Task: estimate the HISS result for the O-site F dopant in a-InGaZnO4 (270 K/ps quench) (site-averaged) (remark: a learned potential made the glass; not checked against measurements; a lower hop is often missed; one hop doesn't show how mobile it is).
Answer: lowest barrier to a single site-to-site hop of F, q = +1 1.39 eV